DFT results

According to rev-vdW-DF2, an adlayer of Cp on Al-terminated Al3Ti(110) (in-plane cell area 1.87 nm²) (remark: not checked against measurements) has a mean formation energy per adsorbate (0.5 per nm², against CH4(g) and H2(g)) of 5.18 eV, a mean formation energy per adsorbate (1.1 per nm², against CH4(g) and H2(g)) of 5.18 eV, a mean formation energy per adsorbate (1.6 per nm², against CH4(g) and H2(g)) of 5.19 eV, a mean formation energy per adsorbate (2.1 per nm², against CH4(g) and H2(g)) of 5.19 eV, a mean formation energy per adsorbate (2.7 per nm², against CH4(g) and H2(g)) of 5.28 eV and a mean formation energy per adsorbate (3.2 per nm², against CH4(g) and H2(g)) of 5.36 eV.

According to PBE0-D3(BJ)/SMD//B3LYP-D4 with no outer waters and a literature proton hydration energy, the aqueous acid–base equilibrium [ReO3F(H2O)2] ⇌ [ReO3F(OH)]⁻ + H⁺ + H2O (remark: the same calculation in ωB97M-V/SMD missed its lab check; the method's mean absolute error on like measurements is 4.1 log units) has a pKa at 25 °C of -0.8.

According to PBEsol + non-self-consistent spin-orbit coupling on rescaled r²SCAN geometries, an isolated [111] nanowire with a diameter of 0.45 nm, made of rhodium silicide (space group P213, #198) (10 atoms per unit cell, composition Rh5Si5, T = 300 K, transport along the wire axis) (remark: not checked against measurements; partly reconstructed from the ideal cut) has a ballistic conductance of 1.39 G₀, a ballistic conductance per cross-sectional area of 0.685 ×10¹⁵ S/m², a ratio to the bulk's ballistic conductance per area of 6.81 and a ratio to the bulk's conductivity (at the same constant relaxation time) of 7.82.

According to HSE06 ΔSCF on r²SCAN+rVV10 geometries, an F atom (bonded to C; F-C 1.38 Å; one of 2 alike) of intact adsorbed hexafluorobutadiene on clean α-Al2O3(0001) (surface coverage 0.73 nm⁻²) (remark: its lab check passed, but had no case like this) has a core-level F 1s binding energy (from the vacuum level of the adsorbate-free surface, calibrated to one measured line) of 691.06 eV.

At the r²SCAN+rVV10 level, the reaction HfCl3* + F* + SiCl4(g) → HfCl4* + SiFCl3(g) at a top Hf atom (originally bonded to already come out onto the surface, 6.3 Å from its site, and has 6 F) on fluorinated monoclinic HfO2(-111), with 18.3 F per nm² (in a rebuilt form of the surface, 1.31 nm² cell) (remark: not checked against measurements; a state may be metastable; includes a rearrangement of the surface; the surface has many rebuilt forms, and lower ones may exist; the surface is metastable, as it has a lower form) shows a reaction energy of the ligand's uptake of -0.07 eV.

At the GGA-PBEsol level, monoclinic P21/c HfO2 with 12.5% of the cation sites substituted by Mo and 6.25% left vacant for charge compensation (σ = 0, single SQS configuration, Hf26Mo4O64) shows a mean static permittivity (at fixed strain) of 20.3, a lowest principal static permittivity (at fixed strain) of 16.6, a middle principal static permittivity (at fixed strain) of 21.9 and a highest principal static permittivity (at fixed strain) of 22.5.

At the transition-state theory on r²SCAN+rVV10 level, the reaction N-H* + MoCl5 → N-MoCl4* + HCl at a full inhibitor layer of butylamine (bound by BuNH2 → C4H11N*; 1.7 per nm²), less one molecule per cell, on a-Si3N4 surface bearing 4.3 NH2 groups and 4.3 NH groups per nm² (1.16 nm² supercell, gas pressure 10 Pa) (remark: not checked against measurements; an unconfirmed saddle; its edge-sharing tetrahedra may be unusually reactive; one patch of a glass that a learned potential made; the separated products may be too high; the slab has a lower form; with estimated vibrations) shows a log10 of the net rate per site in s⁻¹, ignoring competing reactions (250 °C) of 4.1, a log10 of the net rate per site in s⁻¹, ignoring competing reactions (400 °C) of 4.1 and a log10 of the net rate per site in s⁻¹, ignoring competing reactions (550 °C) of 4.0.

At the r²SCAN level, oxygen vacancy (V_O) in amorphous gallium zinc oxide with Ga:Zn = 1:5 (150-atom cell, configuration 1, Fermi energy at the conduction band edge, ½O2 reference) (remark: a learned potential made the glass; not checked against measurements; corrected for the glass's own relaxation) shows a formation energy at the most stable site (charge +2) of 2.41 eV.

At the r²SCAN-D4//ωB97X-D3(BJ) level, gaseous AsFBr2 (name: dibromofluoroarsine) (remark: not checked against measurements) shows an adiabatic ionization energy of 10.13 eV, a vertical electron affinity of 0.41 eV, an adiabatic electron affinity of 1.92 eV and an anion vertical detachment energy of 3.61 eV.

According to PBEsol ΔSCF on r²SCAN+rVV10 geometries, a B atom (bonded to 3 Cl, and to Si of the surface) of intact adsorbed BCl3 on clean Si(100)-p(2×2) with buckled dimers (surface coverage 0.85 nm⁻²) (remark: not checked against measurements; at best metastable, as a reacted form is lower) has a core-level B 1s binding-energy shift (relative to B bonded to 3 Cl in gaseous BCl3) of -4.27 eV.

According to RPBE ΔSCF on r²SCAN+rVV10 geometries, a C atom (in C6H5CoO; bonded to O and Co, and to Ir of the surface) of the adsorbed product of the step CoCp(CO)2 → Co(C5H5)(CO)* + CO* on bare Ir(111) (coverage 0.98 per nm²) (remark: its lab check passed, but had no case like this; the product may have lower forms) has a core-level C 1s binding energy (from the Fermi level, calibrated to one measured line) of 285.55 eV.

At the optB88-vdW//rev-vdW-DF2 level, the decomposition of chemisorbed or physisorbed AlBrI3 to surface-bound AlBrI2 and I on Al/Sc-terminated Al3Sc(111) (remark: the same calculation in rev-vdW-DF2 missed its lab check) shows an activation barrier from the adsorbed reactant of 0.24 eV.

According to r²SCAN, Al2Mg (space group I41/amd, #141) (cell and coordinates from the r²SCAN meta-GGA) has a ballistic conductance per area (across the (001) plane) of 0.912 ×10¹⁵ S/m², a ballistic conductance per area (across the (100) plane) of 1.00 ×10¹⁵ S/m², a ballistic conductance per area (across the (110) plane) of 1.04 ×10¹⁵ S/m², a ballistic conductance per area (across the (101) plane) of 0.997 ×10¹⁵ S/m² and a ballistic conductance per area (across the (111) plane) of 1.03 ×10¹⁵ S/m².

At the B2GP-PLYP-D3(BJ)//ωB97X-D3(BJ) level, the gas-phase dissociative ionization e⁻ + MoO2H2 → MoO2H⁺ (rearranged) + H + 2 e⁻ (remark: not checked against measurements) shows a thermochemical threshold energy at 0 K of 11.22 eV.

According to r²SCAN, N occupying the oxygen site in a-InGaZnO4 cooled from the melt at 270 K/ps (charge -1, as a nitride ion, with N bonded to Ga at 1.83 Å, Zn at 1.97 Å, Zn at 2.02 Å, In at 2.09 Å) (remark: a learned potential made the glass) has a highest harmonic wavenumber of the defect's atoms, with the host held of 802 cm-1 and a Bader charge of that N of -1.58 e.

According to r²SCAN, InAs:Se (F-43m, N_Se = 5.6×10²⁰ cm⁻³, 3.12% of As sites) (periodically repeated neutral impurity, at the pure host's r2SCAN+rVV10 lattice constants, SOC not included) (remark: the same calculation in HSE06 missed its lab check) has a computed change in the band gap on doping (between the host-like band edges) of -0.009 eV.

According to ωB97X-D3(BJ), the reactant complex (RC) for HfI4 + C6H5OH → Hf(OC6H5)I3 + HI in the gas phase (singlet; second reactant: a molecular model of a phenolic hydroxyl; surface modeled: an oxidised carbon mask, or a resist) has a H-I distance (bond that the reaction forms) of 2.67 Å and a H-I Mayer bond order (bond that the reaction forms) of 0.05.

According to RPBE on rescaled r²SCAN geometries, a free-standing 3.05 nm thick (110) film of NiSi2 (space group Fm-3m) (16 atomic layers, 300 K, current along [001]) (remark: not checked against measurements) has a ballistic conductance per width (Fermi level shifted by -0.2 eV) of 17.6 G₀/nm, a ballistic conductance per width (Fermi level shifted by -0.1 eV) of 19.2 G₀/nm, a ballistic conductance per width (Fermi level shifted by +0.1 eV) of 21.2 G₀/nm and a ballistic conductance per width (Fermi level shifted by +0.2 eV) of 23.2 G₀/nm.

According to r²SCAN, a Ga atom (bonded to 4 O; to 5 O without the defect; 2.20 Å from the defect) at an O vacancy holding one H (charge -1; as H on metal; the missing O was bonded to 3 Ga and 1 Zn; nearest metals Ga at 2.0 Å, Ga at 2.2 Å, Ga at 2.4 Å, Zn at 2.4 Å and Ga at 3.0 Å) in amorphous In-Ga-Zn oxide (In:Ga:Zn = 1:3:2) (remark: not checked against measurements; a learned potential made the glass; it may ionize in a larger cell; metals trap two of the electrons, and in HSE06 such forms are almost never as stable as charge +1; includes a lasting rearrangement of the glass; without the cell's charged background, about 0.2 eV higher per unit of positive charge; with the core hole its sign may differ) has an initial-state Ga 1s binding-energy shift (relative to its element's mean in the defect-free film) of 0.36 eV and an initial-state Ga 1s binding-energy shift (relative to the same atom without the defect) of 0.36 eV.

According to r²SCAN, W hopping between interstitial positions in ditantalum nitride (space group P-31m, #162) has a Bader charge of W (at the transition state) of -0.32 e, a magnetic moment of W (at the transition state) of 0.0 μB, a relaxation volume (at the transition state) of 21.2 Å³, a shortest W-N distance (at the transition state) of 2.09 Å and a shortest W-Ta distance (at the transition state) of 2.30 Å.

According to RPBE//rev-vdW-DF2, the conversion of adsorbed MoCl4 and adsorbed SiH3 into adsorbed MoCl3 and adsorbed SiH3Cl on Si-terminated tetragonal MoSi2(112) (remark: further bonds break past the saddle) has an activation barrier from the separately adsorbed reactants of 0.90 eV.

According to PBE0-D3(BJ), the gas-phase reaction Ti(NMe2)(OiPr)3 → Ti(NMe2)(OiPr)2 + OiPr (remark: not checked against measurements) has a bond dissociation enthalpy at 298 K of 396.7 kJ/mol and a reaction entropy at 298 K and 1 bar of 200 J/(mol K).

According to transition-state theory on HSE06-D3(BJ)//r²SCAN+rVV10 with a ωB97M-V cluster correction, the reaction CH3* + H* → CH4(g) (recombinative desorption) at two neighbouring rebonded atoms at a step's foot (Ge-CH3 and Ge-H) on otherwise Cl-covered Si(001)-(2×1) with SB steps (rebonded) (A = 4.73 nm² per surface cell) (remark: r2SCAN+rVV10 missed its lab check on barriers; a state with two lone dangling bonds may have a lower, spin-polarized form) has a log10 of the rate constant of crossing the barrier in s⁻¹ (400 °C) of -7.1, a log10 of the rate constant of crossing the barrier in s⁻¹ (600 °C) of -2.4, a log10 of the rate constant of crossing the barrier in s⁻¹ (800 °C) of 0.5 and a log10 of the rate constant of crossing the barrier in s⁻¹ (1000 °C) of 2.5.

According to rev-vdW-DF2//r²SCAN+rVV10, the reaction OH(surface) + 1/2 Cl2(g) → Cl(surface) + 1/2 O2(g) + 1/2 H2(g) on MgO(111) pre-hydroxylated to 13.1 bridging OH/nm², with 9.8 OH/nm² subsequently displaced by Cl (surface area of 0.92 nm² per cell) (remark: not checked against measurements; a rebuilt layer, which a real surface needn't reach; this coverage is unstable against its neighbours, or a lower structure was missed) has a mean reaction energy (from zero up to this coverage) of 1.90 eV.